Q: What does HSE06, on the structure from r²SCAN, of the electrons alone, at long wavelengths give for K2PaF7 (C2/c)?
A: The birefringence in HSE06 is 0.021 and the refractive index in HSE06 is 1.506.

Q: What does r2SCAN give for GaN2Ta (P63/mmc)?
A: The bulk modulus is 300 GPa.

Q: What does r2SCAN give for 413 MAX phase AlN3Ti4?
A: The bulk modulus is 213 GPa.
Experiment gives it a bulk modulus of 216 GPa (MAX phase).

Q: What does Boltzmann equation in the hybrid HSE06 give for 8H-zinc monosulfide?
A: The share of the lattice thermal conductivity that is tunnelling between modes at 300 K by the Boltzmann equation in HSE06 is 1.35 %, the ratio of the best direction's lattice thermal conductivity to the worst's at 300 K by the Boltzmann equation in HSE06 is 1.35, the lattice thermal conductivity in its worst direction at 300 K by the Boltzmann equation in HSE06 is 23.27 W/(m K), the mean width of the phonons, as a share of their frequency, at 300 K by the Boltzmann equation in HSE06 is 1.93 %, the mean lattice thermal conductivity at 300 K by the Boltzmann equation in HSE06 is 28.72 W/(m K) and the mean lattice thermal conductivity in HSE06 at 300 K in grains of 20 nm is 3.77 W/(m K).
As measured, ZnS (sphalerite, F-43m) has a thermal conductivity of 26.6 W/(m K) (single crystal, 273 K).